Crystal, Space group, Functional, Result
Sr4Nb2O9, Immm, r²SCAN, effective mass of electrons 1.10 m₀
Ru2MoV, P4/mmm, r²SCAN, C11 461 GPa; C12 158 GPa; C13 220 GPa; C33 403 GPa; C44 111 GPa; C66 82.4 GPa
VRb3S4, Pnma, r2SCAN+rVV10, hole mass along the a-axis 3.1 m₀; hole effective mass along [010] 3.2 m₀; effective hole mass along the crystallographic c axis 7.9 m₀
MnCu5Br12, C2/m, r2SCAN+U+rVV10, average Cu Bader charge 0.81 e; average Mn Bader charge 1.34 e; average Br Bader charge -0.45 e
Zn2Pr, Imma, r²SCAN, ρλ product along the least favorable axis 14.6 ×10⁻¹⁶ Ω m²
MgAgTlF6, P42nm, r2SCAN shifted to the HSE06 gap, n(0) 1.61; ε∞ 2.60; real refractive index (589 nm) 1.67; static electronic birefringence 0.023; optical birefringence at 589 nm 0.018; direct optical absorption onset E_onset at 1 μm⁻¹ 2.60 eV
Cu4RhY, F-43m, r²SCAN, wavelength of the reflectance dip 640 nm; reflectivity at the bottom of the spectral dip 54 %
Ta6RhPd, Pm-3, r²SCAN, atomic volume 17.1 Å³/atom